{"compound": "PtSi2Ti", "space_group": "P21/m", "system": "(001) in-plane biaxial strain of +2.25%", "method": "DFT (PBEsol)", "lattice constant a [Å]": 5.674, "lattice constant b [Å]": 3.782, "lattice constant c [Å]": 5.831, "density [g/cm³]": 7.940, "mean distance to the nearest neighbour [Å]": 2.478, "shortest distance from Ti to its first shell of neighbours [Å]": 2.547}
{"compound": "ordered InP0.25Sb0.75", "space_group": "P3m1", "method": "DFT (PBEsol)", "lattice constant a [Å]": 4.487, "lattice constant c [Å]": 14.78, "density [g/cm³]": 5.511, "mean distance to the nearest neighbour [Å]": 2.716, "shortest distance from P to its first shell of neighbours [Å]": 2.562, "longest distance from P to its first shell of neighbours [Å]": 2.680}